DFT results

Within GGA-PBEsol, the neutral point defect $\mathrm{Vac_{O}}$ (site 5 of 6) in O$_{9}$Pb$_{3}$Ti$_{2}$Zr in Cm (30-atom cell, from the pure elements) is found to have a defect formation enthalpy ΔH$_{f}$ of 5.01 eV.
Within GGA-PBE, Al$_{2}$O$_{6}$ScY in R3 (remark: doubtful: it includes the strain energy of another functional's geometry) is found to have a formation energy per atom of -3.14 eV/atom.